compound	space group	method	mean distance d_avg of the 3 nearest atoms from the O site [angstrom]
ordered Sn0.125Ge0.875O	Cm	rVV10	2.003